First-principles data

At the ωB97M-V/SMD//B3LYP-D4 level, the aqueous cleavage of the Si-B bond of SiH2(OH)-BH3⁻ (a cluster model of boron-doped silicon) by F⁻ with NH4⁺ (3 additional explicit water molecules, 1 M preassociated etchant, direct pathway without adduct formation) (remark: this method missed its lab check) shows a gas-phase electronic contribution to ΔG‡ at 25 °C of -57.4 kJ mol⁻¹, a continuum solvation contribution to the Gibbs energy of activation at 25 °C of 132.0 kJ mol⁻¹, a ΔZPVE term in ΔG‡ (25 °C) of -1.2 kJ mol⁻¹, a thermal enthalpy term in the activation free energy at 25 °C of -2.6 kJ mol⁻¹ and a -TΔS term in the Gibbs free energy barrier at 25 °C of 54.9 kJ mol⁻¹.